Simulation summary

ordered Bi2S1.5Te1.5 in Cm, no. 8 | MACE-MPA-0 (machine-learned potential) | lowest zone-center optical phonon frequency (negative if imaginary): 30.02 1/cm
Si2CN4 (100) surface in Aea2, no. 41, 5.5 Å film | PBE | electron affinity: 2.69 eV
Cd2SeSO8 in Pm, no. 6, neutral cadmium vacancy (site 2 of 2), 24-atom cell | r2SCAN | net magnetic moment of the simulation cell (spin only): 2 μB | maximum spin magnetic moment on a single atom: 0.424 μB
TiZrHf5N7 in R3m, no. 160 | LDA (remark: doubtful: it includes the strain energy of another functional's geometry) | heat of formation: -2.38 eV atom⁻¹
ordered In0.5Ga0.5P0.5As0.5 (11-20) surface in R3m, no. 160, 4.1 Å film | PW91 | electron affinity: 3.47 eV
VHfO4 (100) surface in P2_1, no. 4, 14.4 Å film | PBEsol | mean distance to the closest neighbouring atom: 1.924 angstrom | extent of the slab's atomic coordinates along the surface normal: 14.07 angstrom | shortest interatomic contact: 1.721 angstrom
HgZnSSe in P3m1 | HSEsol | computed Eg (direct): 0.706 eV
Mg2Ga3AlO8 in Cm | optB88-vdW | computed max. energy gap near EF: 2.561 eV | computed gap between the highest occupied and lowest unoccupied levels: 2.561 eV
ilmenite-type calcium tin oxide (0001) surface, 5.1 Å film | rigid-ion Morse (force field) | surface energy γ: 0.96 J/m²
arsenic (As), substitutional tellurium atom in a sheet, under +2% of biaxial strain in its plane, 1 in 32 | LDA | computed gap between the highest occupied and lowest unoccupied levels: 0.000 eV
HfZr2TaS8, Sc substituting for Zr (site 1 of 2) in a sheet, 1 in 4 | PBE | work function: 5.42 eV
Cd2PI in P3m1, no. 156 | PET-MAD-S 1.6 (machine-learned potential) | heat of formation: -0.38 eV atom⁻¹
AuPt (101) surface in P4/mmm, no. 123, 3.7 Å film | PBE | electronic density of states near the Fermi level (within about 0.2 eV): 1.448 states/eV per atom
Al2GaSb3 (11-20) surface in P3m1, no. 156, 8.7 Å film | HSE06 | computed band gap: 1.19 eV
PdRuLa7Te2 in Cm, no. 8 | r2SCAN+rVV10 (remark: doubtful: the average over energy may be far from the value at the Fermi level itself, and can even change the other way) | electronic density of states near the Fermi level (within about 0.4 eV): 0.920 states/eV per atom
BiSbTe3 in C2/m, no. 12 | PBE+D3(BJ) | unit cell dimension a: 20.11 angstrom | unit-cell parameter b: 4.327 angstrom | c: 7.503 angstrom | crystal density: 7.314 g/cm³ | mean distance to the closest neighbouring atom: 3.044 angstrom | interaxial angle β in the conventional cell: 97.12 °